First-principles data

Task: estimate the DFT (r2SCAN) result for the tungsten vacancy on the (110)-oriented surface of C11b-structured WSi2 with both Si and W in the terminating layer (unreconstructed surface) (remark: not checked against measurements; this ideal face wouldn't be stable in equilibrium).
Answer: Vineyard attempt frequency along [-110] 3.0 THz and magnitude of the imaginary frequency at the saddle point, along [-110] 2.5 THz